compound & symmetry & system & functional & remark & result \\
\hline
4H-SiC & P63mc & P on C's site next to Sc on Si's site, on the quasi-cubic site of C and the quasi-cubic site of Si, net spin 1 μB at charge +1 and 0 μB at charge 0 & HISS & from an extrapolated curve; such barriers missed their lab check, and real ones can be far lower & height of the crossing point above the initial-state minimum in the configuration coordinate diagram, hole capture at q = 0 0.00 eV \\
F-adsorbed Cu(100) (θ = 7.9 F/nm², initially adsorbate-free surface) & - & reaction HF(g) → F(surface) + 1/2 H2(g), surface area of 1.01 nm² per cell & r²SCAN+rVV10 & this method missed its lab check & integral reaction energy at this coverage, averaged from zero coverage -0.45 eV \\
Ge–Si bond oxidation in Ge(OH)$_3$-SiH$_3$ (SiGe model cluster) by aqueous ClO⁻ & - & stepwise oxidation mechanism, 3 additional explicit waters, etchant concentration 1 mol/L & LC-ωPBE-D3(BJ)/SMD//B3LYP-D4 & this method missed its lab check & ΔG(separated reactants → reactant complex) at 25 °C 27.7 kJ/mol; Gibbs free energy change at 25 °C from the separated reactants to transition state 1 (Si-O bond-forming step) 35.0 kJ/mol; ΔG(INT) vs. separated reactants (bond intact, 25 °C) 38.4 kJ/mol; Gibbs energy of the second transition state relative to the separated reactants (Ge-O forms, Ge-Si breaks and O-Cl breaks, 25 °C) 41.7 kJ/mol; Gibbs free energy change from the separated reactants to the product complex at 25 °C -408.6 kJ/mol \\
fluorinated (001) surface of monoclinic HfO$_2$ with a bridging F coverage of 7.6 nm⁻² & - & Hf atom (bonded to 4 N, and to O and F of the surface) of intact adsorbed Hf(NMe2)4, surface concentration Γ = 0.95 nm⁻² & r²SCAN+rVV10 & one of several forms of this termination; the surface is metastable, as it has a lower form & Hf-N bond length (min) 2.03 Å; distance from Hf to its farthest bonded N neighbor 2.33 Å; Hf–O bond length to the surface 2.16 Å; Hf–F bond length to the surface 2.40 Å; Δz above the uppermost heavy atom of the adsorbate-free surface 1.7 Å \\